Calculated properties

Crystal	Symmetry	System	Method	Result
PbSnSTe	C2/m, #12	-	DFT-PBEsol	average volume per atom 28 Å³ per atom
K₂GaAlO₄	P2/m, #10	-	DFT-PBEsol	effective mass of electrons 0.36 m_0
Cu2HgPbS4	I-42m	+2% biaxial strain in the (001) plane	PET-OMat-S (machine-learned potential)	average volume per atom 23 Å³ per atom
PdSnSe₂	R-3m, #166	-	DFT-PBEsol	bulk modulus B 84 GPa